DFT results

* BeO [P63/m, #176], (0001) face, outermost layer BeO, subsurface BeO, from the bulk band edges: DFT-r2SCAN ionization energy 7.72 eV
* CdTe [P6422, #181], (10-12) face, outermost layer CdTe, subsurface CdTe and CdTe, from the bulk band edges: r2SCAN+rVV10 ionization energy 5.51 eV; vs experiment: CdTe (F-43m): ionisation energy 5.72 eV
* gittinsite (CaZrSi2O7), substitutional F on the O site (FO), Wyckoff 4c, x = 0.12, y = 0.79, z = 0.28, in the chemical potential limit that most favors the defect: r2SCAN with HSE06 band edges (remark: further charges may be stable) formation energy with Fermi level in mid gap 0.20 eV
* LaNi2Rh3 [P6/mmm], (10-11) surface, ending in half a plane of Rh over Ni: DFT-r2SCAN work function 4.13 eV
* inverse perovskite Ba3SiO, (010) face, outermost layer half a layer of Ba, subsurface BaSi, from the bulk band edges: DFT-HSE06 ionization energy 2.16 eV
* Ti3ScCo4Ge7 [I4/mmm, #139], disordered solid solution: DFT-r2SCAN volume 14.0 Å³ per atom
* zinc-blende GaP [F-43m, #216], pair made of substitutional S on the P site and a P vacancy defect (SP–VP): DFT-HSE06 (remark: the host may rearrange around S_P–v_P(0); S_P–v_P can rearrange into a lower defect) transition level above valence band (+2/0) 0.79 eV, transition level below conduction band (+2/0) 1.45 eV
* C8H13CdCl2N5O4 [P-1, #2], H vacancy defect (VH): DD-RSH-CAM transition level above valence band (+1/-1) 3.18 eV, transition level below conduction band (+1/-1) 3.11 eV
* rutile TiO2, interstitial In diffusion, +3 charge state: DFT-r2SCAN (remark: In r2SCAN a form with the displaced host atom further from the guest, or the host further rearranged, lies up to 0.5 eV below the lowest compact form) migration barrier (in all three dimensions) 1.05 eV
* CaMoxFe1−xO3 (x = 0.75) [Pnma, #62], disordered solid solution: DFT-HSE06 (remark: One of its two starts of the spins gave no result, and may have been far lower, so its energies are only upper limits) calculated band gap 0.83 eV
* Mg3Se2S [Cc, #9], substitutional Fe on the Mg site (FeMg), site at 0.0 0.24 0.51, multiplicity 4, Wyckoff letter a: DFT-HSE06 transition level above valence band (+1/0) 0.97 eV, transition level below conduction band (+1/0) 2.88 eV
* Ta1−xWx (x = 0.75) [Im-3m, #229], disordered solid solution: DFT-r2SCAN mean nearest neighbour distances (Ta–Ta) 2.80 Å, mean nearest neighbour distances (Ta–W) 2.78 Å, mean nearest neighbour distances (W–W) 2.76 Å
* Rb2Cu2TiS4 [P42/mcm, #132], S vacancy defect (VS): DFT-HSE06 (remark: further charges may be stable) transition level above valence band (+1/0) 1.67 eV, transition level below conduction band (+1/0) 0.96 eV
* Na14Mg2Te9 [P-3, #147], substitutional N on the Te site (NTe), Wyckoff position 6g (0.05, 0.69, 0.66): r2SCAN+rVV10 with HSE06 band edges emission width at 300 K (hole capture at charge -1) 0.45 eV
* monoclinic HfO2 [P21/c], S on O's site next to Sn on Hf's site: DFT-HSE06 (remark: a level of S_O–Sn_Hf may be missing) transition level above valence band (+4/+2) 1.57 eV, transition level below conduction band (+4/+2) 4.12 eV, transition level above valence band (+2/0) 1.79 eV, transition level below conduction band (+2/0) 3.89 eV, transition level above valence band (0/-2) 4.59 eV, transition level below conduction band (0/-2) 1.10 eV
* w-AlN, pair made of substitutional C on the N site and an Al vacancy defect (CN–VAl): DFT-HSE06 (remark: C_N–v_Al(+2) can rearrange into a lower defect; C_N–v_Al(+2) may not be converged; C_N–v_Al can rearrange into a lower defect) metastable transition level above valence band (+2/+1) 3.36 eV, metastable transition level below conduction band (+2/+1) 2.24 eV
* Nb2(PO4)3 [C2/c, #15], (001) face, outermost layer NbO2, subsurface O: DFT-r2SCAN work function 6.04 eV
* La3CoGaS7 [P63, #173], (11-20) face, outermost layer half a layer of S, subsurface half a layer of Co2Ga2S2, half a layer of S, La, 2 S, S, LaS, La, La, LaS, S, 2 S, La and 2 S, from the bulk band edges: DFT-r2SCAN ionization energy 5.60 eV
* SrLa2RhO6 [P21/c], (001) surface, ending in O over O and SrRh, from the bulk band edges: DFT-r2SCAN electron affinity 3.34 eV
* LaSbS [P4/nmm, #129], (100) face, outermost layer half a layer of LaSbS, subsurface LaSbS: r2SCAN+rVV10 surface energy 1.02 J/m²
* YNi4As2 [P42/mnm, #136], dilute Zr dopant: DFT-r2SCAN (remark: it replaces Y) heat of solution at saturation 0.31 eV, change of volume -5.1 Å³ per solute atom
* PtSnTe [Pca21, #29], substitutional O on the Te site (OTe), defect formation energy minimized over growth conditions: r2SCAN with HSE06 band edges formation energy with Fermi level in mid gap 2.62 eV
* eta carbide (Fe2C), (110) face, outermost layer Fe, subsurface Fe and 2 C: DFT-r2SCAN outer atoms move out from slab middle (Fe) -0.04 Å
* GaNb3O9 [Pmc21, #26], (110) face, outermost layer 2 O, subsurface Ga and O: DFT-r2SCAN filled surface states above valence top 0.31 eV, tensile surface stress averaged over directions -1.7 N/m